Simulation summary

freestanding HfO2 membrane with (110) faces and 6 cation layers, derived from the tetragonal P42/nmc polymorph, indices based on a 3.6 × 3.6 × 5.2 Å unit cell, +1.5% in-plane biaxial strain, no adsorbates, symmetry imposed by HSE06 on r²SCAN+rVV10 geometries (remark: this method missed its lab check; keeps its phase only while its symmetry is held; the k-mesh can miss a band edge) → E_vac − E_VBM(bulk) averaged over both surfaces 8.85 eV
the gas-phase dissociative electron attachment e⁻ + SiOCl(OH) → SiOCl⁻ + OH by CCSD(T)//ωB97X-D3(BJ) (remark: not checked against measurements) → thermodynamic energy threshold E_thr at 0 K 2.11 eV
an O vacancy holding two H in amorphous Ga-Zn oxide (Ga:Zn = 1:1) by HISS (remark: a learned potential made the glass; not checked against measurements) → standard deviation over sites of the reaction energy per H for filling the vacancy from H2 gas, charge state 0 empty and 0 filled, Fermi level at the CBM 0.29 eV, standard deviation over sites of the reaction energy per H for filling the vacancy from H2 gas, charge state +2 empty and 0 filled, Fermi level at the CBM 0.36 eV
GaAs (gallium monoarsenide) in F-43m, under [110] uniaxial compressive stress by DFT-r2SCAN (remark: past the first instability in r2SCAN) → transverse strain along [001] at 16% compressive strain 5.9 %, transverse strain along [001] at 16.6% compressive strain 5.9 %, transverse strain along [001] at 18% compressive strain 5.8 %
H-covered InP(001)-2×2, reaction Si2H6(g) + H* → SiH3* + SiH4(g) (exchange with a surface group; the molecule's Si atom bonds to the surface group's H atom, and the rest of the molecule stays on the surface) at a surface P atom, one H on each dimer, 1.39 nm² cell by r²SCAN+rVV10 (remark: not checked against measurements) → intrinsic activation energy (adsorbed state to transition state) 1.82 eV, TS energy relative to isolated reactants 1.35 eV, reverse barrier height measured from the adsorbed product state 1.43 eV, overall activation energy (maximum energy increase from any state to any later state, including desorption) 1.82 eV
clean Ru(0001) surface, surface Ru atom (bonded to 9 Ru, and to N and Si of the adsorbate; level with the adsorbate-free surface's top heavy atom) beside reacted trisilylamine (split into H6NSi3 (on Ru) and 3 × H (on Ru)), areal coverage of 0.99 per square nanometer by PBEsol ΔSCF on r²SCAN+rVV10 geometries (remark: its lab check passed, but had no case like this; other products may be lower) → Ru 3d5/2 XPS peak position on a Fermi-referenced binding-energy scale calibrated with one measured line 279.93 eV, Ru 3d5/2 core-level shift with respect to the substrate line -0.07 eV
surface reaction CH3OH_ads → CH3_ads + OH_ads over Mo(321) by RPBE//rev-vdW-DF2 (remark: not checked against measurements) → reaction energy with each species adsorbed separately -2.26 eV
hydroxyl-covered β-Ga2O3(010) surface bearing 5.8 terminal and 5.8 bridging OH groups nm⁻², reaction O-H* + SnMe(NMe2)3 → O-SnMe(NMe2)2* + HNMe2 (first ligand exchange), 1.37 nm² slab cell by HSE06-D3(BJ)//r²SCAN+rVV10 (remark: r2SCAN+rVV10 missed its lab check on barriers; a barrierless path may exist) → ΔE‡ (from the adsorbed state) 0.40 eV, ETS relative to separated reactants -0.85 eV, reverse reaction barrier relative to the adsorbed product state 0.88 eV, overall activation energy, largest rise from any state to a later one, with desorption included 0.97 eV
gaseous BF2Br, name: bromodifluoroborane by B2GP-PLYP-D3(BJ)//ωB97X-D3(BJ) → vertical IP 11.73 eV, adiabatic ionisation potential (AIP) 11.37 eV
clean Pt(111) surface, one impact of a neutral 4 eV Xe atom, approach at 45° from perpendicular, extrapolated incoming path passing two first-layer Pt atoms at 1.37 and 0.74 Å, target temperature 0 K, depth increasing inward from the highest host atom by r²SCAN molecular dynamics (remark: one trajectory, not a mean) → distance from the projectile to the nearest atom at 142.3 fs 2.27 angstrom, distance from the projectile to the nearest atom at 172.3 fs 2.56 angstrom, distance from the projectile to the nearest atom at 244.3 fs 3.30 angstrom, distance from the projectile to the nearest atom at 280.3 fs 3.52 angstrom, distance from the projectile to the nearest atom at 316.3 fs 3.87 angstrom, distance from the projectile to the nearest atom at 388.3 fs 4.78 angstrom
gaseous B(tBu)3 by PBE0-D3(BJ) → dipole moment 0.10 D, highest occupied molecular orbital eigenvalue, ε_HOMO -7.46 eV, theoretical frontier orbital energy gap 6.83 eV, zero-point energy (ZPE) 974.7 kJ/mol, standard entropy S° at 298 K 522 J/(mol K), harmonic vibrational frequency of the most intense IR band 3035 1/cm
amorphous WO3 with 4.1 OH per nm² (a model of tungsten's native oxide) versus amorphous Si3N4 with 4.3 NH2 and 4.3 NH per nm², initial uptake of tris(acetylacetonato)ruthenium with no inhibitor, 10 Pa precursor partial pressure by transition-state theory on HSE06-D3(BJ)//r²SCAN+rVV10 (no better than guessing on published processes) (remark: r2SCAN+rVV10 missed its lab check on sticking probabilities; first steps on ideal surfaces, not a film's selectivity; one patch of a glass that a learned potential made; the slab has a lower form; this approach missed its lab check on selectivity; uptake on oxidised W may be too high) → log₁₀ of the uptake-rate ratio of oxidized W to Si3N4 at 150 °C 12.9, log₁₀ of the uptake-rate ratio of oxidized W to Si3N4 at 250 °C 11.7, log₁₀ of the uptake-rate ratio of oxidized W to Si3N4 at 350 °C 10.1
amorphous InGaZnO4 (cooled at 270 K/ps), O atom (bonded to 2 In, 1 Ga and 1 Zn at 1.86 to 2.35 Å), defect-free, quenched sample 3 by DFT-r2SCAN (remark: such values missed their lab check; a learned potential made the glass) → C_Q (e²qQ/h) of ¹⁷O -1.89 MHz, ηQ 0.47
substitutional Ag at the Co site 0.7 Å below the Si-terminated CoSi2(111) surface, Ag displaced from the lattice site after relaxation by RPBE on rescaled rev-vdW-DF2 geometries (remark: the same calculation in rev-vdW-DF2 missed its lab check on pure metals; the thin clean slab is slightly more stable with its upper planes slid) → Ag-for-Co substitutional energy E_subst (reference states: pure solid Ag, pure ferromagnetic solid Co) 1.55 eV, segregation energy E_seg with respect to the same type of site at a depth of 3.8 Å (negative if this site is favoured) -1.31 eV
amorphous Si3N4 with 4.3 NH2 and 4.3 NH per nm², MoCl5 adsorbed on a full inhibitor layer of CF3C2H4SH (bound by CF3C2H4SH + NH2* → C3H4SF3* + NH3; 3.4 per nm²), less one molecule per cell,, 1.16 nm² cell by rev-vdW-DF2//r²SCAN+rVV10 (remark: not checked against measurements; one patch of a glass that a learned potential made; the reference layer relaxed to a lower form; the slab has a lower form) → molecular adsorption energy (negative if bound) -0.94 eV
TiO2 in the rutile structure with Te occupying 1 of the Ti sites in 16 formula units, stress-free, space group Cm, the ideal rutile cell's axes a ≤ b by DFT-PBEsol (remark: not checked against measurements; functionals disagree on how polar it is; the cell is polar, so this may be a frozen ferroelectric's response; undoped rutile TiO2 comes out much too soft; includes local shifts around the defects) → polarization estimated from nominal ionic charges 9.0 μC/cm²
gas-phase reaction Mg(iBu)Cl → MgCl + iBu by ωB97M(2)//PBE0-D3(BJ) (remark: not checked against measurements) → bond-breaking enthalpy at 298 K 245.6 kJ/mol
isolated Mg⁰–Sn⁰ atom pair, lowest electronic state identified by scalar-relativistic r²SCAN → energy spacing of the two most stable electronic configurations identified at an interatomic distance of 0.9 Å 0.03 eV, energy spacing of the two most stable electronic configurations identified at an interatomic distance of 1 Å 0.49 eV, energy spacing of the two most stable electronic configurations identified at an interatomic distance of 1.1 Å 0.43 eV, energy spacing of the two most stable electronic configurations identified at an interatomic distance of 1.2 Å 0.24 eV, energy spacing of the two most stable electronic configurations identified at an interatomic distance of 1.3 Å 0.10 eV, energy spacing of the two most stable electronic configurations identified at an interatomic distance of 1.4 Å 0.05 eV
Ta2O5 (amorphous), one Ar atom, min.-energy site, 1 cell, d(center–nearest atom) = 3.22 Å in pristine glass, min. contact d(Ar···O) = 3.23 Å by r²SCAN+rVV10 (remark: not checked against measurements; a learned potential made the glass) → gas insertion energy E_ins (w.r.t. the free gas, negative for binding) -0.35 eV, zero-point energy correction to the solution energy 0.01 eV
Ge(111) with a single hydrogen atom chemisorbed on each first-layer germanium atom, etch step (*Ge)SiH2F + H2O(g) → *GeH + SiH2F(OH)(g) (H2O breaking the last Si-Ge back bond), periodic slab with a lateral area of 1.25 nm² by r²SCAN+rVV10 → difference in outward supercell dipole between the transition state and the starting surface (TS minus surface) 0.24 e Å, charge q on the reacting Ge at the TS geometry by Hirshfeld partitioning -0.08 e, charge q on the reacting Si at the TS geometry by Hirshfeld partitioning 0.45 e, charge q on the reacting O at the TS geometry by Hirshfeld partitioning -0.12 e, charge q on the reacting H at the TS geometry by Hirshfeld partitioning 0.11 e, outward dipole difference per cell, μ_final − μ_initial, between the surfaces after and before the step, with any gaseous product desorbed 0.07 e Å
diamond cubic Si in Fd-3m, interstitial Sc, net spin 0 μB at charge +3 and 1 μB at charge +2 by DFT-r2SCAN (remark: one charge would lose its carrier to a band) → generalized coordinate change ΔQ, charge states +3/+2 0.70 amu^½ Å, largest atomic displacement between the +3 and +2 charge states 0.04 angstrom
clean Cu(111) surface, reaction CoCp2 → C10H9Co* + H* (by C-H scission; CoCp2 = bis(cyclopentadienyl)cobalt) at a full inhibitor layer of acetylacetone (enol) (bound by Hacac → C5H7O2* + ½ H2; 2.7 per nm²), less one molecule per cell,, lateral cell area: 1.48 nm² by r²SCAN+rVV10 (remark: not checked against measurements; the inhibitors move aside, over an unknown barrier) → ETS relative to the separated reactants 0.12 eV, barrier height measured from the adsorbed state 1.18 eV, change in transition-state energy due to the inhibitor (inhibited − uninhibited, most favorable site on each) 0.25 eV, ΔE_rxn (separated reactants → adsorbed products) -0.78 eV
CF2 adsorption on diamond(100)-(2 × 1) with both dimer atoms each bearing one H, molecularly adsorbed at 0.99 per nm² by RPBE-D3//r²SCAN+rVV10 (remark: not checked against measurements) → binding energy to the surface (negative if bound) -0.12 eV
reaction Ni(iPr-amd)2(g) + SiH3N(CH3)2(g) → NiSi(s) + 2 CH3CH(CH3)NCHCH3(g) + 2/3 CH2CCH2(g) + CH3NCH2(g) + 2 CH3CN(g) + 11/3 H2(g), iPr-amd: N,N'-diisopropylacetamidinate by ωB97M(2) with measured sublimation enthalpies and rev-vdW-DF2's formation energy of the solid (remark: the same calculation in ωB97M-V missed its lab check) → ΔH_rxn(298 K) 3.66 eV
adsorbed TaI3 on Si-terminated TaSi2(10-12) by rev-vdW-DF2 (remark: this method missed its lab check; the surface itself rearranges) → ΔE_ads (negative for stable adsorption) -5.16 eV, ΔEf (vs. Ta(s), HI(g), H2(g)) -4.74 eV
D8m pentamolybdenum trisilicide, monocrystalline with (110) top facet, current flow in the plane of that facet and normal to [001], zero surface specularity by r²SCAN + a Boltzmann size-effect model (remark: not checked against measurements; its bulk resistivity comes from a calculation that missed its lab check) → 295 K resistivity of a 5 nm-thick film 49.0 μΩ·cm, 295 K resistivity of a 10 nm-thick film 44.2 μΩ·cm, 295 K resistivity of a 20 nm-thick film 41.8 μΩ·cm
Ag2SrSi2 in I4/mmm, no grain boundaries, completely diffuse surface scattering, orientation average by RPBE + a Boltzmann size-effect model (remark: not checked against measurements; its bulk resistivity comes from a calculation that missed its lab check) → 295 K resistivity of a 5 nm-thick film 26.7 μΩ·cm, 295 K resistivity of a 10 nm-thick film 19.5 μΩ·cm, 295 K resistivity of a 20 nm-thick film 15.5 μΩ·cm, 295 K resistivity of a 50 nm-thick film 13.1 μΩ·cm
freestanding ZrO2 membrane with (112) faces and 8 cation layers, derived from the tetragonal P42/nmc polymorph, indices for (a, b, c) = (3.6, 3.6, 5.2) Å, substitutional NH on O sites, 1 per 37 Å² on each side by one-shot HSE06 on r²SCAN+rVV10 orbitals and geometries (remark: not checked against measurements; it may have no barrier to the lower form; only metastable) → E_surf (mean of both faces, relative to the crystal and free NH3 and H2O at 0 K) 1.99 J m-2, total energy referenced to the monoclinic (P21/c) bulk crystal and isolated NH3 and H2O at T = 0 K 671.1 meV per cation, reaction energy relative to the bare film per O replaced by NH, with NH3 consumed and H2O released (negative if favorable) 0.890 eV
SiC (carborundum) in P63mc, substitutional Pb on the Si site at the (4,2) single Shockley stacking fault on the (0001) plane, polytype 6H, Zhdanov numbers along the outward normal of the Si face, net charge 0 by PBEsol on r²SCAN geometries (remark: not checked against measurements) → E_seg at the site nearest the fault plane, negative for binding 0.052 eV, E_seg at the most stable site near the fault, negative for binding -0.001 eV
isolated Cl⁰–Ta⁰ atom pair, classical trajectories on the repulsive branch of the lowest potential curve found, at the stated c.m. energy by scalar-relativistic Hartree-Fock (remark: not checked against measurements) → diffusion cross section at 100 eV 4.26 Å², diffusion cross section at 300 eV 2.59 Å², diffusion cross section at 1000 eV 1.36 Å², diffusion cross section at 3000 eV 0.698 Å²
SiCl3⁻ formation from gaseous Si(CF3)Cl3 by electron-induced dipolar dissociation with loss of CF3⁺ by ωB97M-V//ωB97X-D3(BJ) (remark: not checked against measurements) → thermodynamic energy threshold E_thr at 0 K 9.60 eV
single In impurity atom in low-density glassy SiO2, q = 0, ensemble mean over amorphous models, lowest-energy site in each by PBEsol on r²SCAN geometries (remark: not checked against measurements; the glass is a bond-switching model) → solution energy referenced to bulk In 2.44 eV, E_sol vs. isolated In atom -0.29 eV